PBE run on γ-Si3N4, at 1.5 GPa finished: D_calc = 3.962 g/cm3, mean nearest-neighbour distance = 1.814 Å, minimum nearest-neighbour distance for Si = 1.784 Å; vs experiment: Si3N4 (γ, spinel, Fd-3m) at ambient pressure: density = 4.03 g/cm³
PBE+D3(BJ) run on NbWV2S8 in P-6m2, spins alternating (0001) planes finished: D_calc = 5.087 g/cm3, mean nearest-neighbour distance = 2.390 Å
r²SCAN run on Pb3SeTe2 in No. 164 finished: D_calc = 8.022 g/cm3, mean nearest-neighbour distance = 3.185 Å, a = 4.536 Å, unit cell dimension c = 11.10 Å, average Pb-site bond length (6 nearest neighbors) = 3.208 Å
PBEsol run on BAlAsSb in Pmm2 finished: D_calc = 4.723 g/cm3, mean nearest-neighbour distance = 2.286 Å, a = 3.782 Å, unit cell dimension b = 3.846 Å, unit cell dimension c = 5.668 Å, average B-site bond length (4 nearest neighbors) = 2.254 Å
PBE run on NaLaZr2O6 in No. 225 finished: D_calc = 5.144 g/cm3, mean nearest-neighbour distance = 2.243 Å, a = 8.285 Å, minimum nearest-neighbour distance for Zr = 2.071 Å
r2SCAN+rVV10 run on TaReS3Te in P3m1 finished: D_calc = 8.227 g/cm3, mean nearest-neighbour distance = 2.482 Å, a = 3.326 Å, unit cell dimension c = 12.45 Å, average Re-site bond length (6 nearest neighbors) = 2.554 Å
PBEsol run on ZnInPS in No. 160 finished: D_calc = 4.477 g/cm3, mean nearest-neighbour distance = 2.390 Å, a = 4.010 Å, unit cell dimension c = 19.44 Å, average In-site bond length (4 nearest neighbors) = 2.491 Å
PBE run on ZrVSi2 in No. 47 finished: D_calc = 5.284 g/cm3, mean nearest-neighbour distance = 2.652 Å, a = 3.631 Å, unit cell dimension b = 3.867 Å, unit cell dimension c = 4.439 Å, average Zr-site bond length (12 nearest neighbors) = 2.821 Å
PBE+D3(BJ) run on ordered InTe0.25Se0.625S0.125 in No. 6 finished: D_calc = 5.405 g/cm3, mean nearest-neighbour distance = 2.668 Å, a = 7.065 Å, unit cell dimension b = 4.089 Å, unit cell dimension c = 17.03 Å, ∠(a, c) of the conventional cell = 90.43 deg
PBE run on D03 Cu3Al finished: D_calc = 7.141 g/cm3, mean nearest-neighbour distance = 2.542 Å, a = 5.871 Å, average Cu-site bond length (8 nearest neighbors) = 2.542 Å; vs experiment: a = 5.84 Å (β1, unstable phase, about 300 C)
PBEsol run on Fe2CoNi in No. 51 finished: D_calc = 8.870 g/cm3, mean nearest-neighbour distance = 2.466 Å, minimum first-shell coordination distance d_min of Fe = 2.461 Å, maximum first-shell Fe–neighbour separation r_max = 2.505 Å
PBEsol run on In3NTe3 in No. 189 finished: D_calc = 6.862 g/cm3, mean nearest-neighbour distance = 2.485 Å, a = 7.232 Å, unit cell dimension c = 3.960 Å, In-site bond distance averaged over the first neighbor shell = 2.115 Å
rev-vdW-DF2 run on NiVN2Br2 in No. 187 finished: D_calc = 5.037 g/cm3, mean nearest-neighbour distance = 2.084 Å, a = 3.252 Å, unit cell dimension c = 10.70 Å, average Ni-site bond length (6 nearest neighbors) = 2.510 Å
rev-vdW-DF2 run on SnC in No. 194 finished: D_calc = 5.243 g/cm3, mean nearest-neighbour distance = 2.075 Å, a = 3.593 Å, unit cell dimension c = 7.404 Å, average Sn-site bond length (3 nearest neighbors) = 2.075 Å
PBE run on SrZrO3 in No. 63 finished: D_calc = 5.318 g/cm3, mean nearest-neighbour distance = 2.207 Å, a = 8.227 Å, unit cell dimension b = 8.310 Å, unit cell dimension c = 8.289 Å, average Zr-site bond length (6 nearest neighbors) = 2.109 Å; vs experiment: SrZrO3 (orthorhombic-I perovskite, Pnma): density = 5.46 g/cm³ (298 K, theoretical density)
rev-vdW-DF2 run on ordered HgGaS0.25Se1.75 in No. 156, at 2 GPa finished: D_calc = 7.248 g/cm3, mean nearest-neighbour distance = 2.556 Å, Hg-site bond distance averaged over the first neighbor shell = 2.694 Å